Crystal & Space group & Method & Result \\
\hline
BeB3O5F & Pc & an optimally tuned hybrid (PBE-based) & calculated lowest direct band gap minus fundamental band gap from the optimally tuned hybrid 0.39 eV; optimally tuned αSR 37.9 %; Wannier function spread (tuning orbital) 0.78 Å² \\
cubic Cs2TiBr6 (cesium titanium bromide) & No. 225 & an optimally tuned hybrid (PBE-based, with a spin-orbit correction) & calculated lowest direct band gap minus fundamental band gap from the optimally tuned hybrid 0.06 eV \\
rhombohedral NaBiTi2O6 (sodium bismuth titanate) & No. 146 & an optimally tuned hybrid (PBE-based, with a spin-orbit correction) & calculated lowest direct band gap minus fundamental band gap from the optimally tuned hybrid 0.08 eV \\
NaHSO4·H2O & Cc & an optimally tuned hybrid (PBE-based) & calculated lowest direct band gap minus fundamental band gap from the optimally tuned hybrid 0.00 eV; optimally tuned αSR 44.2 %; Wannier function spread (tuning orbital) 3.00 Å² \\
trigonal Cs2AgBiI6 (cesium silver bismuth iodide) & No. 164 & an optimally tuned hybrid (PBE-based, with a spin-orbit correction) & calculated lowest direct band gap minus fundamental band gap from the optimally tuned hybrid 0.00 eV \\
orthorhombic BaO4SrTh & No. 36 & an optimally tuned hybrid (PBE-based, with a spin-orbit correction) & calculated lowest direct band gap minus fundamental band gap from the optimally tuned hybrid 0.09 eV \\
orthorhombic ordered Ga0.5Al0.5N & No. 33 & an optimally tuned hybrid (PBE-based, with a spin-orbit correction) & calculated lowest direct band gap minus fundamental band gap from the optimally tuned hybrid 0.00 eV \\
NaBaAs & Pnma & an optimally tuned hybrid (PBE-based, with a spin-orbit correction) & calculated lowest direct band gap minus fundamental band gap from the optimally tuned hybrid 0.00 eV \\
trigonal ZnTiN2 (zinc titanium nitride) & No. 156 & an optimally tuned hybrid (PBE-based, with a spin-orbit correction) & calculated lowest direct band gap minus fundamental band gap from the optimally tuned hybrid 0.30 eV \\
tetragonal Ba2CdH6 & No. 139 & an optimally tuned hybrid (PBE-based, with a spin-orbit correction) & calculated lowest direct band gap minus fundamental band gap from the optimally tuned hybrid 1.18 eV \\
orthorhombic (NH4)2B4O7·H2O & No. 43 & an optimally tuned hybrid (PBE-based) & calculated lowest direct band gap minus fundamental band gap from the optimally tuned hybrid 0.00 eV; optimally tuned αSR 36.7 %; Wannier function spread (tuning orbital) 0.84 Å² \\
LiAl(CN2)2 & Pbcn & an optimally tuned hybrid (PBE-based) & calculated lowest direct band gap minus fundamental band gap from the optimally tuned hybrid 0.02 eV; optimally tuned αSR 35.3 %; Wannier function spread (tuning orbital) 3.23 Å² \\
orthorhombic Cs2Se (cesium selenide) & No. 64 & an optimally tuned hybrid (PBE-based, with a spin-orbit correction) & calculated lowest direct band gap minus fundamental band gap from the optimally tuned hybrid 0.07 eV \\
trigonal K4O3Rb2 & No. 164 & an optimally tuned hybrid (PBE-based, with a spin-orbit correction) & calculated lowest direct band gap minus fundamental band gap from the optimally tuned hybrid 0.34 eV \\
paraelectric antimony sulfoiodide & - & an optimally tuned hybrid (PBE-based, with a spin-orbit correction) & calculated lowest direct band gap minus fundamental band gap from the optimally tuned hybrid 0.16 eV \\
monoclinic Cs2LaLuO4 & No. 12 & an optimally tuned hybrid (PBE-based, with a spin-orbit correction) & calculated lowest direct band gap minus fundamental band gap from the optimally tuned hybrid 0.02 eV \\
Pb2SnF6 & Cm & an optimally tuned hybrid (PBE-based, with a spin-orbit correction) & calculated lowest direct band gap minus fundamental band gap from the optimally tuned hybrid 0.09 eV \\
Mg2GeO4 & Fd-3m & an optimally tuned hybrid (PBE-based, with a spin-orbit correction) & calculated lowest direct band gap minus fundamental band gap from the optimally tuned hybrid 0.00 eV \\
monoclinic KB5O7(OH)2·H2O & No. 14 & an optimally tuned hybrid (PBE-based) & calculated lowest direct band gap minus fundamental band gap from the optimally tuned hybrid 0.00 eV; optimally tuned αSR 40.0 %; Wannier function spread (tuning orbital) 0.81 Å² \\
BaSrHg2O4 & R-3m & an optimally tuned hybrid (PBE-based, with a spin-orbit correction) & calculated lowest direct band gap minus fundamental band gap from the optimally tuned hybrid 0.01 eV \\
cubic Cs2F6NaTl & No. 225 & an optimally tuned hybrid (PBE-based, with a spin-orbit correction) & calculated lowest direct band gap minus fundamental band gap from the optimally tuned hybrid 0.00 eV \\
La2MgTiO6 & R-3 & an optimally tuned hybrid (PBE-based, with a spin-orbit correction) & calculated lowest direct band gap minus fundamental band gap from the optimally tuned hybrid 0.05 eV \\
monoclinic CdMoO6Se & No. 4 & an optimally tuned hybrid (PBE-based, with a spin-orbit correction) & calculated lowest direct band gap minus fundamental band gap from the optimally tuned hybrid 0.19 eV \\
orthorhombic Be2LiN5P2 & No. 36 & an optimally tuned hybrid (PBE-based) & calculated lowest direct band gap minus fundamental band gap from the optimally tuned hybrid 0.11 eV; optimally tuned αSR 27.9 %; Wannier function spread (tuning orbital) 1.20 Å² \\
monoclinic Li2LuO4Sc & No. 13 & an optimally tuned hybrid (PBE-based, with a spin-orbit correction) & calculated lowest direct band gap minus fundamental band gap from the optimally tuned hybrid 0.00 eV \\
monoclinic Ca5Cl2O8 & No. 5 & an optimally tuned hybrid (PBE-based) & calculated lowest direct band gap minus fundamental band gap from the optimally tuned hybrid 0.48 eV; optimally tuned αSR 38.6 %; Wannier function spread (tuning orbital) 1.77 Å² \\
rhombohedral LuBr3 (lutetium bromide) & No. 148 & an optimally tuned hybrid (PBE-based, with a spin-orbit correction) & calculated lowest direct band gap minus fundamental band gap from the optimally tuned hybrid 0.40 eV \\
BeCO3 & P3121 & an optimally tuned hybrid (PBE-based) & calculated lowest direct band gap minus fundamental band gap from the optimally tuned hybrid 0.15 eV; optimally tuned αSR 37.5 %; Wannier function spread (tuning orbital) 2.01 Å² \\
orthorhombic CdK2O2 & No. 60 & an optimally tuned hybrid (PBE-based, with a spin-orbit correction) & calculated lowest direct band gap minus fundamental band gap from the optimally tuned hybrid 0.05 eV \\
cubic AsCaNa & No. 216 & an optimally tuned hybrid (PBE-based, with a spin-orbit correction) & calculated lowest direct band gap minus fundamental band gap from the optimally tuned hybrid 0.02 eV \\
chalcopyrite silver aluminum selenide & - & an optimally tuned hybrid (PBE-based, with a spin-orbit correction) & calculated lowest direct band gap minus fundamental band gap from the optimally tuned hybrid 0.00 eV \\
monoclinic Al2HgO4 & No. 12 & an optimally tuned hybrid (PBE-based, with a spin-orbit correction) & calculated lowest direct band gap minus fundamental band gap from the optimally tuned hybrid 0.02 eV \\